DFT results

gas-phase reaction Sc(Me-amd)Cp2 → ScCp2 + Me-amd, Me-amd: N,N'-dimethylacetamidinate by r²SCAN-D4//PBE0-D3(BJ) (remark: not checked against measurements) → reaction enthalpy ΔrH at T = 298 K 421.4 kJ/mol
SiCl4 + CH3 → SiCl3 + CH3Cl (abstraction, gas phase) by ωB97M-V//ωB97X-D3(BJ) → enthalpy change of the reaction at 298 K 109.3 kJ/mol, Gibbs free energy of reaction at 100 °C and 1 bar 99.2 kJ/mol, Gibbs free energy of reaction at 200 °C and 1 bar 97.0 kJ/mol, Gibbs free energy of reaction at 300 °C and 1 bar 95.0 kJ/mol, Gibbs free energy of reaction at 400 °C and 1 bar 93.3 kJ/mol